[HSE06+D3(BJ)] SnTeSe4 (C2/m, monoclinic): E_form = -0.20 eV per atom
[HISS] LiY2Cu2 (P4/mbm, tetragonal), under 4 GPa pressure: calculated bandgap = 0.00 eV